First-principles data

Task: estimate the r2SCAN+rVV10 result for polar orthorhombic (Pca21) HfO2 with Ce on 6.25% of the cation sites ((111) film at +3% biaxial strain, one quasi-random Hf30Ce2O64 cell).
Answer: volume per cation 34.81 Å^3, mean polar off-site displacement of the anion sublattice from fluorite 0.242 Å and σin-plane, mean (+ tensile, − compressive) 9.3 GPa

Q: What does r2SCAN+rVV10 give for tetragonal (P42/nmc) ZrO2:Ga with Ga at a cation-site fraction of 12.5% and compensating V_O at an O-site fraction of 3.12% (lattice-matched to the polar phase's (001) plane under 0% biaxial strain, own minimum-energy orientation, cation disorder from a single Zr28Ga4O62 SQS) (remark: the tetragonal cell is distorted, and is tetragonal only on average)?
A: The volume per cation is 33.67 Å^3 and the σin-plane, mean (+ tensile, − compressive) is 2.9 GPa.